Relaxed structures from a DFT study of an adlayer of ZrCp on Al-terminated D023-ZrAl3(110)

They can include metastable forms and reference structures, such as a clean host or a free molecule. Learned potentials proposed many of the starting structures, and made any amorphous part.

A slab (Al110C55H55Zr41), relaxed in rev-vdW-DF2 with the first 80 atoms held:
261
Lattice="16.5987 0 0 -7.5872 14.7631 0 0 0 27.5" pbc="T T F"
Al 8.299 0 6
Al 15.389 0.738 6
Al 5.881 1.476 6
Al 12.971 2.215 6
Al 3.462 2.953 6
Al 10.552 3.691 6
Al 1.044 4.429 6
Al 8.134 5.167 6
Al -1.375 5.905 6
Al 5.715 6.643 6
Al -3.794 7.382 6
Al 3.296 8.12 6
Al 10.386 8.858 6
Al 0.878 9.596 6
Al 7.968 10.334 6
Al -1.541 11.072 6
Al 5.549 11.81 6
Al -3.959 12.549 6
Al 3.131 13.287 6
Al -6.378 14.025 6
Al 3.546 0.37 7.417
Zr 10.692 1.2 7.417
Zr 1.07 1.753 7.417
Al 8.216 2.583 7.417
Al -1.292 3.323 7.417
Zr 5.854 4.153 7.417
Zr 12.831 4.705 7.417
Al 3.379 5.535 7.417
Al 10.47 6.275 7.417
Zr 1.017 7.105 7.417
Zr 7.994 7.658 7.417
Al -1.458 8.488 7.417
Al 5.633 9.228 7.417
Zr -3.82 10.058 7.417
Zr 3.157 10.611 7.417
Al 10.303 11.441 7.417
Al 0.796 12.181 7.417
Zr 7.942 13.011 7.417
Zr -1.68 13.563 7.417
Al 5.466 14.393 7.417
Al 8.299 0 8.834
Al 15.389 0.738 8.834
Al 5.881 1.476 8.834
Al 12.971 2.215 8.834
Al 3.462 2.953 8.834
Al 10.552 3.691 8.834
Al 1.044 4.429 8.834
Al 8.134 5.167 8.834
Al -1.375 5.905 8.834
Al 5.715 6.643 8.834
Al -3.794 7.382 8.834
Al 3.296 8.12 8.834
Al 10.386 8.858 8.834
Al 0.878 9.596 8.834
Al 7.968 10.334 8.834
Al -1.541 11.072 8.834
Al 5.549 11.81 8.834
Al -3.959 12.549 8.834
Al 3.131 13.287 8.834
Al -6.378 14.025 8.834
Zr 3.488 0.276 10.25
Al 10.634 1.106 10.25
Al 1.127 1.846 10.25
Zr 8.273 2.676 10.25
Zr -1.349 3.229 10.25
Al 5.797 4.059 10.25
Al 12.889 4.799 10.25
Zr 3.436 5.629 10.25
Zr 10.413 6.182 10.25
Al 0.96 7.012 10.25
Al 8.051 7.752 10.25
Zr -1.401 8.582 10.25
Zr 5.576 9.134 10.25
Al -3.877 9.964 10.25
Al 3.214 10.704 10.25
Zr 10.36 11.534 10.25
Zr 0.738 12.087 10.25
Al 7.885 12.917 10.25
Al -1.623 13.657 10.25
Zr 5.523 14.487 10.25
Al 8.302 0.004 11.626
Al 5.892 1.484 11.573
Al 1.04 4.426 11.568
Al -1.382 5.908 11.588
Al -3.789 7.389 11.57
Al 10.375 8.857 11.596
Al 15.398 0.707 11.686
Al 12.978 2.2 11.693
Al 3.478 2.948 11.658
Al 10.553 3.689 11.705
Al 8.154 5.182 11.687
Al 5.686 6.677 11.726
Al 3.27 8.132 11.691
Al 0.86 9.583 11.72
Al 7.967 10.339 11.671
Al -1.55 11.07 11.701
Al 5.541 11.805 11.704
Al -3.959 12.566 11.731
Al 3.123 13.282 11.655
Al -6.378 14.007 11.702
Zr 1.086 1.718 13.028
Zr 5.887 4.198 13.041
Zr 12.855 4.708 13.024
Al 0.771 12.13 13.04
Zr 10.704 1.193 13.078
Al 3.413 5.579 13.091
Zr 1.001 7.088 13.113
Zr 7.957 7.684 13.075
Al -1.448 8.495 13.096
Al 5.567 9.214 13.123
Zr -3.797 10.074 13.106
Zr 3.102 10.592 13.139
Al 10.356 11.496 13.109
Zr 7.954 12.988 13.14
Zr -1.662 13.54 13.104
Al 5.464 14.362 13.069
Al 10.445 6.254 13.218
Al -1.296 3.253 13.289
Al 3.509 0.254 13.378
Al 8.297 2.676 13.513
Al 5.88 1.42 14.223
Al 1.077 4.409 14.208
Al -3.805 7.422 14.192
Al -1.432 5.847 14.301
Al 10.405 8.929 14.269
Al 0.724 14.678 14.322
Al 3.473 2.984 14.419
Al 7.871 10.322 14.444
Al 3.174 13.299 14.408
Al 15.343 0.763 14.506
Al 12.974 2.202 14.531
Al 10.641 3.757 14.495
Al 8.187 5.268 14.54
Al 5.537 11.802 14.524
Al 3.285 8.059 14.571
Al -1.513 11.046 14.592
Al -6.259 13.917 14.602
Al 0.862 9.485 14.752
Al 5.766 6.528 14.889
Al -3.802 12.59 15.027
H 1.687 1.743 15.755
Zr 0.877 12.133 15.828
Zr 5.574 14.489 15.881
Zr 5.764 3.643 16.009
Zr 3.151 5.488 15.979
H -1.708 6.244 16.025
H 10.886 6.696 15.973
Zr -1.763 8.347 15.958
Zr 5.488 9.1 16.012
Zr 10.229 11.368 15.957
Zr 8.553 8.066 16.198
H -0.772 2.562 16.414
H 8.904 4.652 16.376
Zr 12.753 5.524 16.444
H 0.137 4.41 16.527
C 1.132 1.46 16.645
H 11.88 8.962 16.578
C 8.967 5.707 16.707
H 14.044 2.734 16.753
H 7.716 1.324 16.881
C 10.282 6.348 16.865
H 0.508 7.059 16.916
H 5.054 0.779 17.037
C -0.134 1.945 17.037
Zr 8.915 14.176 17.026
H 11.409 2.786 17.107
C 0.966 4.862 17.064
H -1.05 14.157 17.111
C -3.837 8.752 17.186
C 1.104 6.251 17.34
H 3.28 13.157 17.321
C 6.961 1.925 17.384
C 13.526 3.446 17.384
H 2.707 8.835 17.387
H -1.667 11.61 17.397
C 5.565 1.644 17.461
C -3.342 7.452 17.516
H 7.785 9.74 17.458
C 8.667 10.413 17.507
H 7.479 12.241 17.479
C -0.387 13.407 17.518
C 12.118 3.444 17.599
H -3.188 10.814 17.599
C 8.503 11.873 17.563
C -0.711 12.034 17.645
C 3.723 8.981 17.742
C -2.988 9.749 17.703
H 3.845 11.189 17.719
H 5.691 12.12 17.729
C 4.136 13.688 17.704
C 1.719 0.778 17.775
H 2.11 3.105 17.818
C 1.978 4.176 17.792
C 8.127 6.173 17.789
H 2.825 0.773 17.854
H 10.939 1.002 17.927
C 4.324 10.245 17.935
C 5.422 13.145 17.904
C 11.777 0.313 17.977
H 7.104 5.855 17.967
C 9.947 10.136 18.018
C 0.946 13.591 17.958
H 1.48 14.536 18.001
C 7.199 3.143 18.064
H 4.564 6.91 18.102
C 10.199 7.117 18.059
C 4.683 7.987 18.111
Zr -4.884 13.277 18.075
C 4.952 2.692 18.196
H 8.17 3.607 18.212
C 14.102 4.435 18.23
H 10.379 9.18 18.233
C 0.438 11.354 18.153
C 13.098 0.63 18.346
H -1.437 4.67 18.31
C 2.16 6.405 18.259
C -2.15 7.707 18.29
C 6.298 14.209 18.274
C -0.331 1.625 18.407
C -1.924 9.102 18.393
C 5.635 10.04 18.438
H 0.545 10.297 18.367
C 10.593 11.362 18.377
C 1.445 12.326 18.356
H 3.904 2.756 18.46
C 2.728 5.132 18.516
H 11.046 7.637 18.492
C 5.859 8.648 18.53
C 5.957 3.625 18.562
C 11.829 4.423 18.578
C 8.909 7.016 18.608
C 9.511 12.44 18.576
H 13.439 1.601 18.675
H -1.484 6.95 18.705
H 2.463 7.331 18.723
H 6.338 10.792 18.781
H 2.41 12.129 18.81
H 7.278 14.091 18.763
C 0.794 0.947 18.885
H 15.392 1.871 19
H 10.844 4.673 18.96
C 13.045 5.035 18.965
H 6.732 8.176 18.961
H -1.136 9.583 18.963
H -5.205 11.211 19.11
H -1.963 14.54 19.062
H 5.811 4.515 19.169
H 3.542 4.926 19.206
H 8.589 7.504 19.528
C -2.82 14.057 19.516
H -2.197 11.911 19.588
H 9.154 12.555 19.623
H 13.146 5.832 19.694
C -2.938 12.672 19.809
H 0.922 0.584 19.899
H 3.438 1.017 20.015
C -3.965 14.709 20.034
C -4.146 12.48 20.515
C -4.807 13.728 20.624
H -4.505 11.538 20.926
H -5.748 13.898 21.142

A slab (Al110C55H55Zr41), relaxed in rev-vdW-DF2 with the first 80 atoms held:
261
Lattice="16.5987 0 0 -7.5872 14.7631 0 0 0 27.5" pbc="T T F"
Al 8.299 0 6
Al 15.389 0.738 6
Al 5.881 1.476 6
Al 12.971 2.215 6
Al 3.462 2.953 6
Al 10.552 3.691 6
Al 1.044 4.429 6
Al 8.134 5.167 6
Al -1.375 5.905 6
Al 5.715 6.643 6
Al -3.794 7.382 6
Al 3.296 8.12 6
Al 10.386 8.858 6
Al 0.878 9.596 6
Al 7.968 10.334 6
Al -1.541 11.072 6
Al 5.549 11.81 6
Al -3.959 12.549 6
Al 3.131 13.287 6
Al -6.378 14.025 6
Al 3.546 0.37 7.417
Zr 10.692 1.2 7.417
Zr 1.07 1.753 7.417
Al 8.216 2.583 7.417
Al -1.292 3.323 7.417
Zr 5.854 4.153 7.417
Zr 12.831 4.705 7.417
Al 3.379 5.535 7.417
Al 10.47 6.275 7.417
Zr 1.017 7.105 7.417
Zr 7.994 7.658 7.417
Al -1.458 8.488 7.417
Al 5.633 9.228 7.417
Zr -3.82 10.058 7.417
Zr 3.157 10.611 7.417
Al 10.303 11.441 7.417
Al 0.796 12.181 7.417
Zr 7.942 13.011 7.417
Zr -1.68 13.563 7.417
Al 5.466 14.393 7.417
Al 8.299 0 8.834
Al 15.389 0.738 8.834
Al 5.881 1.476 8.834
Al 12.971 2.215 8.834
Al 3.462 2.953 8.834
Al 10.552 3.691 8.834
Al 1.044 4.429 8.834
Al 8.134 5.167 8.834
Al -1.375 5.905 8.834
Al 5.715 6.643 8.834
Al -3.794 7.382 8.834
Al 3.296 8.12 8.834
Al 10.386 8.858 8.834
Al 0.878 9.596 8.834
Al 7.968 10.334 8.834
Al -1.541 11.072 8.834
Al 5.549 11.81 8.834
Al -3.959 12.549 8.834
Al 3.131 13.287 8.834
Al -6.378 14.025 8.834
Zr 3.488 0.276 10.25
Al 10.634 1.106 10.25
Al 1.127 1.846 10.25
Zr 8.273 2.676 10.25
Zr -1.349 3.229 10.25
Al 5.797 4.059 10.25
Al 12.889 4.799 10.25
Zr 3.436 5.629 10.25
Zr 10.413 6.182 10.25
Al 0.96 7.012 10.25
Al 8.051 7.752 10.25
Zr -1.401 8.582 10.25
Zr 5.576 9.134 10.25
Al -3.877 9.964 10.25
Al 3.214 10.704 10.25
Zr 10.36 11.534 10.25
Zr 0.738 12.087 10.25
Al 7.885 12.917 10.25
Al -1.623 13.657 10.25
Zr 5.523 14.487 10.25
Al 8.28 0 11.591
Al 5.868 1.492 11.622
Al 1.031 4.434 11.609
Al 10.399 8.858 11.63
Al 5.567 11.81 11.601
Al 3.135 13.273 11.608
Al 15.35 0.766 11.727
Al 12.943 2.228 11.676
Al 3.455 2.943 11.656
Al 10.52 3.689 11.73
Al 8.142 5.171 11.72
Al -1.379 5.922 11.685
Al 5.712 6.682 11.727
Al -3.781 7.387 11.695
Al 3.3 8.133 11.677
Al 0.873 9.588 11.701
Al 7.964 10.336 11.7
Al -1.55 11.069 11.701
Al -3.958 12.552 11.679
Al -6.348 14.064 11.714
Zr 10.676 1.177 13.04
Zr 5.847 4.175 13.03
Al 3.372 5.554 13.028
Al 0.737 12.105 13.049
Zr 7.962 13.023 13.007
Zr 1.015 1.805 13.105
Al -1.366 3.348 13.096
Zr 12.783 4.71 13.099
Zr 1.038 7.13 13.077
Zr 8.006 7.664 13.093
Zr -3.793 10.07 13.094
Zr 3.144 10.597 13.085
Al 10.345 11.497 13.121
Zr -1.702 13.561 13.08
Al 3.524 0.411 13.243
Al 10.461 6.255 13.178
Al -1.414 8.545 13.182
Al 8.208 2.599 13.256
Al 5.639 9.162 13.342
Al 5.479 14.374 13.325
Al 5.835 1.465 14.33
Al 0.932 4.455 14.297
Al 10.402 8.874 14.336
Al 5.498 11.72 14.299
Al 3.084 13.252 14.297
Al 0.679 14.703 14.255
Al 3.426 2.987 14.442
Al 12.944 2.126 14.466
Al -1.367 5.971 14.453
Al -3.743 7.459 14.508
Al 3.36 8.144 14.545
Al 8.048 10.395 14.533
Al -4.008 12.643 14.514
Al 15.31 0.778 14.633
Al 8.188 5.173 14.599
Al -6.327 14.175 14.555
Al 0.935 9.591 14.698
Al -1.567 11.158 14.675
Al 10.403 3.388 14.806
Al 5.773 6.622 14.754
H 12.54 4.588 15.705
Zr 3.239 5.585 15.794
Zr 0.875 12.277 15.832
Zr -1.582 3.315 15.953
Zr 10.248 11.856 15.995
Zr 7.347 12.943 16.022
Zr 5.705 3.893 16.113
Zr 10.818 5.876 16.053
Zr -1.43 8.699 16.102
H 7.763 2.471 16.25
H 0.742 7.022 16.328
H -4.8 9.42 16.719
H -3.225 11.533 16.738
H 4.971 14.68 16.658
H 8.164 0.518 16.801
H 2.216 2.793 16.846
C 12.907 4.444 16.768
H 4.87 9.765 16.813
H 7.324 8.707 16.894
H 9.719 8.707 16.857
Zr 0.175 0.338 16.984
H -2.364 6.2 17.025
C 1.514 6.59 16.964
H 3.051 14.299 17.028
H 7.709 4.873 17.063
H 12.235 2.326 17.183
H 0.856 4.496 17.183
H 8.092 6.669 17.227
C -4.214 11.492 17.188
C 0.823 14.299 17.184
C 7.389 2.685 17.285
C 12.963 3.123 17.345
C -2.596 5.18 17.296
C 10.001 7.78 17.343
C -5.032 10.33 17.259
H 4.594 12.061 17.306
C 2.149 13.79 17.344
C 5.616 14.054 17.274
C 1.523 5.289 17.507
C 9.128 6.692 17.537
H 3.353 0.535 17.595
H 5.878 1.022 17.624
C 1.829 2.137 17.623
C 2.597 7.321 17.614
H 2.592 8.409 17.562
C 5.435 12.68 17.598
C 6.597 8.652 17.702
C 5.299 9.238 17.665
C 6.153 2.064 17.769
C 7.383 4.098 17.806
Zr 5.004 6.734 17.774
C -0.077 13.406 17.848
Zr 9.505 3.272 17.948
H -1.155 13.525 17.937
C 6.851 14.491 17.863
H 14.712 0.792 17.953
C 2.44 0.933 18.034
C 11.245 7.464 17.984
H 12.138 8.067 18
C -4.801 12.487 17.997
H 0.828 9.559 18.086
C 10.476 10.615 18.133
H -1.405 11.147 18.07
C 2.061 12.59 18.101
C -0.201 9.239 18.212
C -1.361 10.075 18.209
H -4.367 13.46 18.173
C 14.031 3.108 18.286
C -1.935 4.389 18.257
C 9.839 5.673 18.274
C 6.575 12.25 18.325
C 0.659 2.333 18.405
H 0.03 3.211 18.406
H 9.674 9.952 18.442
H 2.888 11.959 18.417
C 0.705 12.366 18.418
C 5.426 3.007 18.497
C 6.065 4.307 18.451
C 2.571 5.19 18.458
C -0.634 7.912 18.482
C -2.478 9.262 18.487
C 7.434 13.369 18.533
C 11.135 6.204 18.573
H 0.002 7.043 18.597
C -2.035 7.934 18.649
H -3.485 9.626 18.639
C -5.985 11.954 18.565
H 6.756 11.239 18.684
C 3.047 6.536 18.815
H -1.121 4.729 18.895
H -2.653 7.089 18.932
C 4.694 9.034 18.932
H 11.283 0.878 18.954
H 14.241 2.317 19.002
H 4.476 2.803 18.991
H 2.763 4.295 19.049
H 9.242 5.051 18.99
C 6.772 8.075 18.994
H 0.341 11.547 19.026
C 1.654 0.376 19.079
H 11.922 5.682 19.114
H 3.694 9.35 19.225
H 8.274 13.398 19.22
H 8.622 0.545 19.342
C 0.548 1.236 19.303
H 5.911 5.036 19.276
H 9.954 12.439 19.274
C 10.601 1.606 19.389
H 7.664 7.565 19.352
C 9.206 1.417 19.62
C 5.592 8.311 19.749
H -5.708 14.249 19.655
H 2.964 6.903 19.85
C 10.957 2.882 19.927
H 11.953 3.319 19.931
H -0.221 1.102 20.064
C 8.707 2.568 20.276
C 9.788 3.461 20.482
H 7.67 2.742 20.554
H 5.41 7.992 20.773
H 9.735 4.425 20.984

A slab (Al110C60H60Zr42), relaxed in rev-vdW-DF2 with the first 80 atoms held:
272
Lattice="16.5987 0 0 -7.5872 14.7631 0 0 0 27.5" pbc="T T F"
Al 8.299 0 6
Al 15.389 0.738 6
Al 5.881 1.476 6
Al 12.971 2.215 6
Al 3.462 2.953 6
Al 10.552 3.691 6
Al 1.044 4.429 6
Al 8.134 5.167 6
Al -1.375 5.905 6
Al 5.715 6.643 6
Al -3.794 7.382 6
Al 3.296 8.12 6
Al 10.386 8.858 6
Al 0.878 9.596 6
Al 7.968 10.334 6
Al -1.541 11.072 6
Al 5.549 11.81 6
Al -3.959 12.549 6
Al 3.131 13.287 6
Al -6.378 14.025 6
Al 3.546 0.37 7.417
Zr 10.692 1.2 7.417
Zr 1.07 1.753 7.417
Al 8.216 2.583 7.417
Al -1.292 3.323 7.417
Zr 5.854 4.153 7.417
Zr 12.831 4.705 7.417
Al 3.379 5.535 7.417
Al 10.47 6.275 7.417
Zr 1.017 7.105 7.417
Zr 7.994 7.658 7.417
Al -1.458 8.488 7.417
Al 5.633 9.228 7.417
Zr -3.82 10.058 7.417
Zr 3.157 10.611 7.417
Al 10.303 11.441 7.417
Al 0.796 12.181 7.417
Zr 7.942 13.011 7.417
Zr -1.68 13.563 7.417
Al 5.466 14.393 7.417
Al 8.299 0 8.834
Al 15.389 0.738 8.834
Al 5.881 1.476 8.834
Al 12.971 2.215 8.834
Al 3.462 2.953 8.834
Al 10.552 3.691 8.834
Al 1.044 4.429 8.834
Al 8.134 5.167 8.834
Al -1.375 5.905 8.834
Al 5.715 6.643 8.834
Al -3.794 7.382 8.834
Al 3.296 8.12 8.834
Al 10.386 8.858 8.834
Al 0.878 9.596 8.834
Al 7.968 10.334 8.834
Al -1.541 11.072 8.834
Al 5.549 11.81 8.834
Al -3.959 12.549 8.834
Al 3.131 13.287 8.834
Al -6.378 14.025 8.834
Zr 3.488 0.276 10.25
Al 10.634 1.106 10.25
Al 1.127 1.846 10.25
Zr 8.273 2.676 10.25
Zr -1.349 3.229 10.25
Al 5.797 4.059 10.25
Al 12.889 4.799 10.25
Zr 3.436 5.629 10.25
Zr 10.413 6.182 10.25
Al 0.96 7.012 10.25
Al 8.051 7.752 10.25
Zr -1.401 8.582 10.25
Zr 5.576 9.134 10.25
Al -3.877 9.964 10.25
Al 3.214 10.704 10.25
Zr 10.36 11.534 10.25
Zr 0.738 12.087 10.25
Al 7.885 12.917 10.25
Al -1.623 13.657 10.25
Zr 5.523 14.487 10.25
Al -3.8 7.393 11.537
Al 8.304 0.001 11.631
Al 5.869 1.462 11.566
Al 3.467 2.942 11.589
Al 1.055 4.423 11.624
Al 10.38 8.868 11.602
Al 15.386 0.713 11.706
Al 10.537 3.712 11.74
Al 8.15 5.171 11.687
Al -1.361 5.893 11.673
Al 5.694 6.659 11.709
Al 3.308 8.119 11.694
Al 0.888 9.593 11.707
Al 7.973 10.357 11.662
Al -1.544 11.066 11.675
Al 5.549 11.819 11.69
Al -3.967 12.561 11.716
Al 3.131 13.278 11.681
Al -6.382 14.023 11.725
Al 13.001 2.21 11.751
Zr 5.861 4.137 13.001
Zr 1.056 7.094 13.043
Zr 7.995 7.687 13.018
Al 0.812 12.15 13.038
Zr 10.685 1.207 13.059
Zr 1.063 1.734 13.088
Zr 12.836 4.716 13.058
Al -1.393 8.534 13.072
Al 5.619 9.25 13.065
Zr -3.803 10.074 13.053
Zr 3.128 10.583 13.12
Al 10.372 11.545 13.139
Zr 7.952 12.998 13.143
Zr -1.668 13.504 13.088
Al 5.438 14.352 13.121
Al 3.429 5.541 13.231
Al 3.475 0.213 13.333
Al 8.235 2.593 13.328
Al -1.336 3.29 13.34
Al 10.464 6.271 13.329
Al 5.798 1.325 14.213
Al -3.661 7.379 14.16
Al 3.533 2.903 14.266
Al 1.094 4.397 14.331
Al 10.393 9.002 14.284
Al 7.907 10.311 14.447
Al 0.675 14.606 14.355
Al 15.175 0.782 14.501
Al 8.127 5.189 14.479
Al -1.323 5.869 14.463
Al -1.517 11.007 14.541
Al 5.527 11.825 14.495
Al 3.131 13.317 14.518
Al 5.805 6.62 14.647
Al 3.364 8.004 14.556
Al 10.57 3.773 14.699
Al 0.951 9.392 14.736
Al -6.303 14.018 14.697
Al 12.831 2.324 14.79
Al -3.911 12.561 14.873
H 0.938 2.391 15.727
Zr 0.816 11.969 15.835
H 8.385 2.794 15.861
H 11.824 7.707 15.866
Zr -1.527 8.384 15.907
Zr 5.567 9.168 15.909
Zr 6.12 3.443 16.04
Zr 10.152 11.48 15.982
Zr 5.352 14.544 16.029
Zr 10.161 1.307 16.081
Zr 8.497 7.896 16.078
H 3.708 5.391 16.198
H 10.746 6.106 16.213
Zr 0.986 6.575 16.211
C -3.829 7.896 16.403
H 6.776 0.663 16.513
H -3.993 10.141 16.585
C 0.543 2.04 16.672
H -1.498 2.93 16.74
C 8.16 2.403 16.882
C 4.337 4.831 16.89
H 8.363 4.975 16.874
C -3.591 9.202 16.969
Zr 8.657 14.561 16.992
H 13.402 5.855 17.085
C 10.156 6.377 17.108
H 2.625 9.297 17.052
C 7.311 1.294 17.217
C -0.708 2.371 17.24
H 3.159 2.969 17.171
H 5.987 6.263 17.313
C -3.19 6.933 17.251
H -1.84 11.2 17.333
H 4.098 11.515 17.267
C 4.053 3.534 17.402
H -1.119 13.728 17.358
C 5.529 5.297 17.509
C 8.884 5.749 17.464
C 3.634 9.347 17.455
H 7.421 12.521 17.485
C 1.321 1.329 17.649
H 2.419 1.323 17.566
H 7.938 9.99 17.602
C 4.394 10.531 17.613
C -0.848 11.548 17.592
C -0.473 12.913 17.65
C 8.451 12.182 17.652
Zr -5.062 13.784 17.675
C 8.682 10.761 17.791
Zr 10.826 4.219 17.861
C 10.255 7.587 17.874
H 11.139 8.203 17.907
C 11.673 0.5 17.981
C 9.054 2.667 18.02
H 4.099 7.227 17.981
C 4.404 8.262 17.954
C 0.274 10.771 18.009
H 5.159 0.424 18.085
H 13.333 1.987 18.146
H 1.089 3.927 18.074
H -1.167 5.379 18.119
C -2.821 9.018 18.14
H 0.325 9.691 18.096
C 0.861 12.99 18.121
H 3.231 13.195 18.079
C 4.094 13.839 18.143
C 13.021 0.951 18.189
H 10.798 1.143 18.204
C 1.024 4.996 18.236
C 5.619 10.174 18.235
C 10.002 10.58 18.208
C 5.074 3.205 18.334
C -0.165 5.767 18.276
C -2.605 7.627 18.316
C 1.323 11.667 18.33
H 1.401 13.905 18.329
H 8.998 3.774 18.381
C 5.985 4.285 18.397
C 8.21 6.652 18.352
C 5.627 8.776 18.444
C -6.004 11.874 18.392
C 5.411 13.426 18.358
C 6.258 14.573 18.379
C 2.11 5.861 18.51
H 10.516 9.683 18.502
H 6.421 10.831 18.543
C 9.477 12.915 18.517
C 7.526 1.017 18.604
C -0.687 1.95 18.593
H 3.139 5.553 18.634
C 0.206 7.121 18.552
C 9.078 7.728 18.627
H 5.724 12.416 18.559
C 1.61 7.165 18.692
H 2.301 11.372 18.702
H -0.421 7.965 18.787
H -2.465 9.797 18.812
C -3.064 14.714 18.826
C 0.535 1.323 18.866
H 5.168 2.301 18.919
H 7.278 6.455 18.865
H 7.249 14.557 18.859
H 6.871 4.31 19.026
H 2.182 8.043 18.968
H 6.392 8.225 18.974
H -2.277 12.614 18.986
C 8.56 1.787 19.075
H -5.162 11.865 19.083
H 7.011 0.262 19.19
H 13.643 4.034 19.238
H -2.098 7.171 19.158
H 15.108 2.059 19.318
H 8.862 8.534 19.326
C -2.994 13.364 19.285
H 12.414 6.452 19.442
C 3.476 0.587 19.54
H 3.192 1.633 19.482
C 12.612 4.213 19.543
H 9.171 13.151 19.561
C 11.987 5.488 19.681
H 0.816 0.9 19.822
C 11.676 3.229 19.994
H 8.964 1.72 20.082
H 11.847 2.158 20.057
C 10.685 5.29 20.191
C -3.989 13.19 20.262
C 10.499 3.908 20.397
H 9.95 6.067 20.38
C -4.713 14.393 20.39
H 9.599 3.455 20.797
H -4.188 12.27 20.811
H -5.533 14.567 21.083
